| Compound | Symmetry | Functional | Remark | Result |
|---|---|---|---|---|
| Ag3 Cd2 Cu1 Si2 Te8 | No. 5 | HLE16 | doubtful | hole effective mass m_h* harmonically averaged over directions 0.375 m_e |
| NaGeF2Br | P21/m | GGA-PBEsol | doubtful: it relaxed to a cell whose proportions differ from the given one's by over 8% | hole effective mass m_h* harmonically averaged over directions 1.247 m_e; highest phonon frequency at q = 0 for the cell used in the calculation 451.9 1/cm |
| Al2 Na4 Sc2 Se5 Te3 | No. 8 | r²SCAN | - | hole effective mass m_h* harmonically averaged over directions 0.381 m_e; energy of mixing ΔE_mix (reference states: Na2AlScTe4 and Na2AlScSe4, both in space group P2/m) 25.73 meV/atom |
| Ge1 Mg2 O6 Sn1 | No. 12 | r²SCAN | doubtful | hole effective mass m_h* harmonically averaged over directions 1.957 m_e |